Simulation summary

Crystal & Symmetry & Case & Theory & Result \\
\hline
Ta4C3N & Pm-3m, no. 221 & - & DFT (r2SCAN) & bulk modulus 344 GPa \\
NaNbSeS & P-6m2, no. 187 & uniaxial strain ∥ [0001]: -2.25% & DFT (LDA) & lattice constant a 3.425 Å; lattice constant c 14.03 Å; density 5.287 g/cm³; mean distance to the nearest neighbour 2.575 Å; shortest distance from Na to its first shell of neighbours 2.728 Å; longest distance from Na to its first shell of neighbours 2.814 Å \\